When an O atom (bonded to 3 In and 1 Zn; to 2 In and 1 Zn without the defect; 3.44 Å from the defect) at interstitial H (charge +1; as a hydroxyl; nearest metals In at 2.6 Å, In at 2.6 Å, Ga at 2.8 Å, Zn at 3.4 Å and In at 3.5 Å) in amorphous InGaZnO4 of low density (4.75 g/cm³) is calculated with LAK on r²SCAN geometries (remark: such values missed their lab check; a learned potential made the glass; the sign means little, as η is near 1), the ¹⁷O quadrupolar coupling constant C_Q is 2.24 MHz.